Computed values

C4H20MnN4O18V6 (P-1) | r²SCAN+U+rVV10 | μ_Mn: 4.14 μB